DFT-r2SCAN gives ReAuN2 (P-6m2) a shear modulus μ of 114 GPa and a modulus of elasticity of 299 GPa.
DFT-r2SCAN predicts that SnCaLi2 (Fm-3m) has a shear modulus μ of 31 GPa and a modulus of elasticity of 72 GPa.
r2SCAN+rVV10 predicts that CdCaCs2Cl6 (Fm-3m) has a shear modulus μ of 17 GPa and a modulus of elasticity of 44 GPa.
DFT-r2SCAN predicts that IrGd2O6 (P2/c) has a shear modulus μ of 68 GPa and a modulus of elasticity of 177 GPa.